Relaxed structures from a DFT study of Fe on Ga's site at the perfect screw dislocation in GaAs (F-43m)

They can include metastable forms and reference structures, such as a clean host or a free molecule. Learned potentials proposed many of the starting structures, and made any amorphous part.

The defect in the dipole's cell (As288FeGa287, charge -1, net moment 4 μB), relaxed in r2SCAN:
576
Lattice="21.2493 -19.6576 2.0034 20.655 19.6576 -2.0062 0 0 16.0337" pbc="T T T"
Ga 30.106 10.233 -0.968
As 27.776 9.466 -0.75
Ga 13.84 6.894 -0.677
As 13.842 9.346 -0.745
As 25.467 6.18 -0.56
Ga 16.155 10.181 -0.595
Ga 23.125 10.26 -0.564
As 16.152 12.634 -0.556
Ga 25.429 13.559 -0.589
As 18.513 6.123 -0.503
Ga 20.824 6.964 -0.485
As 20.811 9.419 -0.526
As 23.114 12.717 -0.503
Ga 18.459 13.475 -0.469
Ga 18.544 3.671 -0.361
As 18.436 15.928 -0.319
Ga 20.734 16.783 -0.291
Ga 40.72 0.397 0.034
As 20.659 19.232 -0.024
Ga 5.787 0.485 0.113
Ga 30.002 0.533 0.335
Ga 14.122 -2.954 0.379
As 5.688 2.925 0.384
Ga 35.972 3.601 0.441
Ga 27.983 -2.834 0.461
As 33.668 2.726 0.616
Ga 8.003 3.701 0.617
As 11.853 -3.881 0.692
As 8.01 6.166 0.729
As 30.401 -6.947 0.823
Ga 11.81 -6.296 0.774
Ga 31.287 6.952 0.912
As 10.336 9.409 0.975
As 31.291 9.412 0.986
As 9.459 -6.968 1.122
Ga 10.33 6.95 1.058
Ga 32.71 -6.125 1.185
As 28.943 6.247 1.221
Ga 12.666 10.191 1.209
As 32.625 -3.674 1.335
As 12.728 2.787 1.328
Ga 28.958 3.821 1.296
Ga 26.616 10.28 1.297
As 15.019 6.092 1.373
As 17.325 9.379 1.427
As 24.297 9.453 1.424
As 26.616 12.742 1.367
Ga 14.973 13.457 1.432
Ga 7.039 -2.766 1.53
Ga 15.033 3.635 1.519
As 21.994 6.154 1.527
Ga 17.334 6.924 1.476
Ga 24.306 6.996 1.452
Ga 19.637 10.218 1.478
As 19.624 12.672 1.53
Ga 21.933 13.514 1.526
As 4.738 -3.639 1.588
Ga 34.964 -2.949 1.603
As 26.666 2.903 1.578
As 10.712 -0.566 1.659
As 19.714 2.85 1.68
Ga 22.018 3.697 1.667
As 21.897 15.967 1.685
As 34.866 -0.497 1.935
Ga 12.946 0.372 1.916
Ga 26.619 0.432 1.896
As 17.505 -0.453 2.021
As 24.346 -0.399 1.979
Ga 2.28 0.439 2.007
Ga 19.8 0.402 1.967
Ga 37.19 0.36 2.019
As 6.956 -0.33 2.096
As 20.002 -16.81 2.298
Ga 22.304 -15.956 2.31
As 22.195 -3.693 2.28
Ga 17.571 -2.904 2.271
Ga 24.501 -2.842 2.312
As 22.28 -13.502 2.444
As 19.92 -6.99 2.438
Ga 22.23 -6.145 2.438
As 15.269 -3.751 2.401
As 37.161 2.807 2.397
Ga 4.533 3.735 2.406
Ga 17.621 -12.747 2.495
Ga 24.591 -12.663 2.515
As 17.617 -10.287 2.543
As 24.588 -10.207 2.541
Ga 19.93 -9.446 2.49
Ga 15.279 -6.205 2.538
As 29.255 -3.617 2.513
As 15.306 -13.588 2.596
As 26.9 -6.912 2.588
Ga 10.611 -2.912 2.612
Ga 26.901 -9.361 2.67
Ga 29.22 -6.067 2.749
As 9.176 3.016 2.719
Ga 12.965 -9.477 2.762
As 12.968 -7.027 2.774
Ga 32.478 3.633 2.757
As 32.477 6.101 2.843
Ga 30.079 0.586 2.941
Ga 30.111 10.248 3.043
Ga 9.075 0.611 3.066
As 11.524 6.113 3.131
As 33.913 -7.021 3.196
Ga 8.288 -6.099 3.191
Ga 11.524 3.647 3.226
As 30.133 3.003 3.257
Ga 13.842 6.924 3.334
Ga 27.785 7.006 3.279
As 13.832 9.383 3.265
As 27.784 9.463 3.273
As 8.314 -3.627 3.363
Fe 31.474 -2.89 3.375
Ga 16.152 10.194 3.413
Ga 23.122 10.252 3.444
Ga 25.425 13.549 3.411
As 18.506 6.112 3.504
As 25.47 6.185 3.45
Ga 20.818 6.956 3.521
As 20.809 9.412 3.48
As 16.143 12.649 3.45
As 23.113 12.708 3.503
Ga 18.452 13.485 3.542
As 36.211 -3.749 3.578
As 16.22 2.81 3.583
Ga 18.532 3.656 3.649
Ga 25.496 3.728 3.567
Ga 38.508 -2.908 3.7
Ga 3.541 -2.833 3.652
As 23.19 2.886 3.689
As 18.423 15.94 3.691
Ga 20.722 16.79 3.722
As 27.923 -0.33 3.871
As 38.448 -0.455 3.957
As 3.385 -0.393 3.994
As 20.964 -0.424 3.995
Ga 16.266 0.372 3.964
Ga 23.246 0.435 3.965
Ga 40.738 0.4 4.007
As 20.633 19.24 3.999
As 13.937 -0.481 4.067
Ga 5.651 0.442 4.077
Ga 33.861 0.36 4.09
As 23.48 -16.77 4.289
Ga 18.816 -16.005 4.334
As 18.738 -3.727 4.289
Ga 21.039 -2.874 4.256
Ga 18.761 -6.18 4.436
As 25.705 -3.637 4.373
Ga 14.078 -2.926 4.387
Ga 28.025 -2.775 4.39
As 31.671 -0.637 4.353
As 5.709 2.911 4.394
As 18.797 -13.546 4.477
As 25.763 -13.469 4.525
Ga 21.109 -12.699 4.457
As 21.103 -10.242 4.496
Ga 23.418 -9.398 4.529
As 16.452 -7.021 4.527
As 23.411 -6.941 4.467
Ga 25.728 -6.095 4.549
Ga 35.979 3.632 4.466
Ga 14.144 -12.764 4.647
Ga 16.456 -9.476 4.565
Ga 28.077 -12.643 4.694
As 14.145 -10.31 4.715
As 28.081 -10.191 4.696
As 11.743 -3.661 4.678
As 33.679 2.786 4.662
Ga 7.997 3.839 4.676
As 30.421 -6.936 4.82
Ga 11.758 -6.146 4.774
As 7.989 6.261 4.751
Ga 30.406 -9.389 4.921
Ga 31.284 6.937 4.913
As 10.34 9.425 4.981
As 31.287 9.4 4.989
As 9.45 -6.945 5.138
Ga 10.334 6.968 5.062
Ga 32.775 -6.234 5.196
As 32.824 -3.825 5.229
As 28.964 6.158 5.242
Ga 12.668 10.195 5.25
Ga 26.605 10.288 5.301
As 12.721 2.736 5.366
Ga 28.967 3.689 5.359
As 15.014 6.074 5.376
As 17.324 9.375 5.43
As 24.293 9.448 5.433
As 26.599 12.741 5.378
Ga 7.058 -2.808 5.503
Ga 15.03 3.61 5.534
As 21.989 6.155 5.534
Ga 17.33 6.917 5.483
Ga 24.3 6.99 5.461
Ga 19.638 10.216 5.484
As 19.63 12.674 5.533
Ga 14.981 13.45 5.458
Ga 21.94 13.519 5.531
As 4.745 -3.655 5.587
Ga 35.07 -2.965 5.62
As 26.648 2.918 5.589
Ga 9.039 0.559 5.672
As 19.713 2.85 5.685
Ga 22.018 3.7 5.669
As 21.91 15.975 5.685
Ga 19.783 0.4 5.943
Ga 26.757 0.475 5.856
As 17.5 -0.461 5.968
As 35.136 -0.507 5.955
As 6.832 -0.387 6.026
As 24.446 -0.381 5.983
Ga 37.37 0.375 6.029
Ga 12.851 0.331 6.13
Ga 2.272 0.439 6.053
As 20.005 -16.809 6.3
Ga 22.306 -15.959 6.312
As 22.215 -3.681 6.294
Ga 17.561 -2.909 6.264
Ga 24.524 -2.826 6.324
As 22.287 -13.503 6.45
Ga 22.241 -6.137 6.449
As 15.261 -3.76 6.381
As 37.195 2.813 6.398
Ga 4.529 3.733 6.388
Ga 17.628 -12.733 6.507
Ga 24.598 -12.659 6.523
As 24.592 -10.205 6.548
Ga 19.936 -9.437 6.501
As 19.928 -6.98 6.451
Ga 15.276 -6.214 6.532
As 15.316 -13.566 6.617
As 17.623 -10.276 6.557
As 26.908 -6.92 6.593
As 29.249 -3.638 6.555
Ga 12.959 -9.483 6.735
Ga 26.911 -9.376 6.671
As 12.958 -7.027 6.721
As 9.17 2.873 6.65
Ga 29.232 -6.093 6.754
Ga 10.608 -3.013 6.825
Ga 32.435 3.639 6.795
As 31.654 -0.563 6.936
As 32.459 6.106 6.859
Ga 30.106 10.233 7.048
Ga 31.602 -2.998 7.137
As 10.695 -0.588 7.081
As 11.508 6.107 7.132
Ga 8.267 -6.106 7.211
Ga 11.48 3.645 7.2
As 33.915 -7.014 7.262
As 30.126 2.867 7.348
Ga 13.841 6.891 7.338
Ga 27.776 7.017 7.254
As 13.845 9.343 7.268
As 27.776 9.465 7.265
As 8.27 -3.649 7.404
Ga 16.158 10.178 7.423
Ga 25.429 13.558 7.427
As 18.513 6.123 7.512
As 25.468 6.179 7.456
Ga 20.824 6.963 7.531
As 20.812 9.419 7.49
Ga 23.125 10.26 7.452
As 16.157 12.632 7.461
As 23.114 12.717 7.514
Ga 18.463 13.475 7.549
As 36.23 -3.757 7.624
As 16.243 2.816 7.598
Ga 25.49 3.721 7.602
Ga 38.519 -2.908 7.732
Ga 3.558 -2.825 7.653
As 23.181 2.886 7.694
Ga 18.544 3.67 7.655
As 18.445 15.928 7.702
Ga 20.74 16.783 7.729
Ga 33.799 0.326 7.88
Ga 23.235 0.434 7.937
As 38.45 -0.459 8.028
As 3.484 -0.381 8.006
As 20.936 -0.42 7.986
As 27.794 -0.387 7.965
Ga 16.429 0.38 7.967
Ga 40.728 0.402 8.049
As 20.661 19.233 7.993
As 14.187 -0.503 8.054
Ga 5.787 0.485 8.129
As 23.473 -16.767 8.301
Ga 18.835 -15.989 8.343
As 18.724 -3.72 8.293
Ga 21.028 -2.869 8.257
Ga 18.752 -6.175 8.443
As 25.709 -3.654 8.388
Ga 14.121 -2.954 8.395
Ga 30.005 0.549 8.35
As 5.687 2.925 8.4
As 18.809 -13.536 8.484
As 25.765 -13.469 8.536
Ga 21.118 -12.695 8.463
As 21.109 -10.24 8.503
Ga 23.423 -9.399 8.538
As 16.439 -7.014 8.536
As 23.414 -6.945 8.476
Ga 28.03 -2.812 8.458
Ga 35.978 3.609 8.457
Ga 16.446 -9.471 8.575
Ga 25.732 -6.107 8.558
As 33.674 2.738 8.636
Ga 8.003 3.7 8.633
Ga 14.129 -12.748 8.66
Ga 28.072 -12.625 8.737
As 14.124 -10.283 8.724
As 28.079 -10.176 8.722
As 11.852 -3.881 8.708
As 8.01 6.165 8.745
As 30.408 -6.937 8.838
Ga 11.81 -6.297 8.79
Ga 30.413 -9.399 8.937
Ga 31.287 6.955 8.929
As 10.336 9.404 8.992
As 31.29 9.414 9.004
As 9.459 -6.968 9.138
Ga 10.33 6.945 9.074
Ga 32.718 -6.138 9.211
As 28.941 6.254 9.24
Ga 12.669 10.175 9.223
As 32.702 -3.657 9.307
As 12.728 2.786 9.344
Ga 28.956 3.83 9.319
Ga 26.616 10.279 9.312
As 15.02 6.089 9.389
As 17.326 9.377 9.445
As 24.297 9.453 9.44
As 26.616 12.742 9.383
Ga 7.038 -2.766 9.546
Ga 15.033 3.633 9.535
As 21.994 6.154 9.543
Ga 17.334 6.922 9.493
Ga 24.306 6.996 9.468
Ga 19.638 10.216 9.496
As 19.626 12.671 9.548
Ga 14.981 13.448 9.45
Ga 21.934 13.514 9.544
As 4.738 -3.639 9.605
Ga 35.032 -2.929 9.612
As 26.666 2.903 9.598
As 10.711 -0.566 9.675
As 19.713 2.85 9.696
Ga 22.018 3.697 9.682
As 21.899 15.967 9.705
As 34.891 -0.482 9.94
Ga 12.945 0.371 9.932
Ga 26.612 0.432 9.915
As 17.504 -0.453 10.037
As 24.342 -0.398 9.996
Ga 2.282 0.439 10.025
Ga 19.799 0.402 9.982
Ga 37.213 0.371 10.034
As 6.955 -0.331 10.113
As 20.007 -16.805 10.314
Ga 22.309 -15.951 10.326
As 22.199 -3.691 10.295
Ga 17.569 -2.904 10.285
Ga 24.505 -2.839 10.328
As 15.268 -3.751 10.416
As 37.168 2.814 10.412
Ga 4.533 3.733 10.423
As 22.284 -13.497 10.461
Ga 17.624 -12.743 10.511
Ga 24.596 -12.659 10.531
Ga 19.933 -9.444 10.506
As 19.922 -6.987 10.454
Ga 22.233 -6.144 10.454
As 15.31 -13.582 10.613
As 17.619 -10.284 10.56
As 24.594 -10.201 10.558
As 26.913 -6.901 10.611
Ga 15.278 -6.205 10.554
As 29.27 -3.622 10.611
Ga 10.61 -2.912 10.629
Ga 26.909 -9.355 10.688
As 9.175 3.014 10.736
Ga 12.965 -9.476 10.779
As 12.968 -7.026 10.791
Ga 29.247 -6.091 10.787
Ga 32.477 3.635 10.77
Ga 30.025 0.607 10.936
As 32.475 6.103 10.861
Ga 9.074 0.61 11.083
As 11.523 6.11 11.148
Ga 30.111 10.249 11.06
As 33.921 -7.034 11.211
Ga 8.288 -6.099 11.207
Ga 11.524 3.644 11.242
As 30.128 3.013 11.282
Ga 13.843 6.917 11.35
Ga 27.782 7.01 11.298
As 13.833 9.375 11.281
As 27.783 9.466 11.291
As 8.314 -3.628 11.38
Ga 31.57 -2.912 11.37
Ga 16.152 10.19 11.431
Ga 25.426 13.549 11.428
As 18.506 6.111 11.521
As 25.468 6.186 11.467
Ga 20.819 6.955 11.537
As 20.81 9.411 11.498
Ga 23.123 10.252 11.461
As 16.143 12.644 11.47
As 23.114 12.708 11.52
As 36.221 -3.756 11.598
As 16.22 2.81 11.6
Ga 25.493 3.729 11.585
Ga 18.453 13.482 11.559
Ga 38.519 -2.909 11.722
Ga 3.542 -2.833 11.671
As 23.187 2.887 11.705
Ga 18.532 3.656 11.665
As 18.42 15.937 11.715
Ga 20.72 16.789 11.743
As 27.907 -0.335 11.901
As 38.453 -0.456 11.975
As 3.384 -0.394 12.012
As 20.961 -0.424 12.01
Ga 16.266 0.372 11.981
Ga 23.241 0.437 11.983
Ga 40.744 0.4 12.025
As 20.632 19.238 12.019
As 13.937 -0.481 12.083
Ga 5.651 0.441 12.094
Ga 33.894 0.361 12.089
As 23.48 -16.77 12.306
As 18.734 -3.727 12.302
Ga 21.033 -2.874 12.268
As 31.659 -0.571 12.345
Ga 18.823 -16 12.35
As 25.692 -3.638 12.395
Ga 14.077 -2.926 12.403
As 5.708 2.909 12.411
As 18.8 -13.543 12.494
As 25.761 -13.472 12.542
Ga 21.111 -12.698 12.474
As 21.104 -10.241 12.512
Ga 23.419 -9.399 12.546
As 16.451 -7.022 12.543
As 23.41 -6.942 12.483
Ga 18.759 -6.181 12.452
Ga 28.002 -2.775 12.458
Ga 35.98 3.628 12.482
Ga 16.455 -9.477 12.581
Ga 25.727 -6.097 12.57
Ga 14.143 -12.763 12.664
Ga 28.075 -12.65 12.711
As 14.144 -10.31 12.732
As 28.076 -10.2 12.715
As 11.744 -3.661 12.695
As 33.677 2.781 12.672
Ga 7.996 3.835 12.694
Ga 11.758 -6.146 12.791
As 7.987 6.256 12.769
Ga 30.403 -9.418 12.944
As 30.411 -6.966 12.857
Ga 31.281 6.937 12.931
As 10.338 9.413 13.004
As 31.287 9.4 13.006
Ga 10.333 6.959 13.081
As 9.45 -6.944 13.156
Ga 32.766 -6.299 13.211
As 32.8 -3.887 13.288
As 28.96 6.163 13.262
Ga 12.666 10.183 13.265
Ga 26.604 10.289 13.32
As 12.721 2.736 13.383
Ga 28.96 3.695 13.38
As 15.013 6.074 13.395
As 17.324 9.374 13.448
As 26.6 12.742 13.396
Ga 7.059 -2.808 13.52
Ga 17.33 6.916 13.501
Ga 24.299 6.991 13.479
As 24.293 9.448 13.45
Ga 19.638 10.216 13.501
Ga 14.973 13.446 13.472
Ga 21.94 13.518 13.548
As 4.746 -3.655 13.605
Ga 35.068 -2.965 13.621
As 26.643 2.919 13.607
Ga 15.03 3.61 13.552
As 21.988 6.155 13.551
As 19.63 12.672 13.55
Ga 9.039 0.558 13.69
As 19.712 2.849 13.702
Ga 22.017 3.701 13.687
As 21.911 15.974 13.703
Ga 26.748 0.477 13.888
As 17.499 -0.461 13.985
As 35.132 -0.514 13.968
As 6.832 -0.387 14.044
As 24.437 -0.381 14
Ga 19.782 0.399 13.96
Ga 37.372 0.369 14.046
Ga 12.851 0.331 14.147
Ga 2.271 0.437 14.071
As 20.005 -16.81 14.318
Ga 22.306 -15.961 14.329
As 22.198 -3.684 14.306
Ga 17.561 -2.909 14.281
Ga 24.5 -2.827 14.339
As 15.261 -3.76 14.398
As 37.191 2.806 14.414
Ga 4.527 3.73 14.405
As 22.285 -13.505 14.467
Ga 17.627 -12.736 14.523
Ga 24.596 -12.662 14.54
Ga 19.934 -9.439 14.518
As 19.923 -6.983 14.467
Ga 15.275 -6.214 14.549
Ga 22.235 -6.139 14.464
As 15.314 -13.57 14.634
As 17.621 -10.279 14.573
As 24.587 -10.209 14.565
As 26.898 -6.929 14.612
As 29.221 -3.65 14.592
Ga 26.906 -9.384 14.691
As 12.958 -7.027 14.738
As 9.17 2.872 14.668
Ga 12.959 -9.483 14.753
Ga 29.22 -6.106 14.786
Ga 10.609 -3.013 14.842
Ga 32.428 3.633 14.814
As 31.646 -0.614 14.941
As 32.458 6.102 14.875
As 10.696 -0.588 15.099
Ga 8.267 -6.106 15.229
Ga 31.575 -3.048 15.197
Ga 11.48 3.644 15.219
As 11.508 6.106 15.152
As 33.91 -7.03 15.282
Ga 27.774 7.019 15.273
As 8.271 -3.649 15.421
As 30.123 2.851 15.356
As 36.196 -3.762 15.645
As 16.244 2.817 15.616
Ga 25.487 3.724 15.62
Ga 38.495 -2.914 15.748
Ga 3.558 -2.825 15.67
As 23.179 2.885 15.711
Ga 33.793 0.308 15.899
As 38.44 -0.465 16.05
As 3.484 -0.381 16.024
As 20.935 -0.42 16.005
As 27.789 -0.401 15.98
Ga 16.429 0.381 15.985
Ga 23.233 0.433 15.957
As 14.187 -0.503 16.072
As 23.471 -16.769 16.319
As 18.721 -3.721 16.31
Ga 21.024 -2.87 16.276
Ga 18.832 -15.994 16.36
As 25.672 -3.663 16.39
As 18.805 -13.54 16.501
Ga 21.114 -12.699 16.48
As 21.104 -10.245 16.52
As 23.403 -6.952 16.492
Ga 18.75 -6.177 16.461
As 25.762 -13.473 16.553
Ga 16.444 -9.473 16.592
Ga 23.416 -9.405 16.555
As 16.438 -7.015 16.553
Ga 25.716 -6.113 16.575
Ga 14.128 -12.751 16.677
As 14.123 -10.286 16.741
As 28.074 -10.183 16.74
Ga 28.069 -12.629 16.755
Ga 30.406 -9.403 16.955
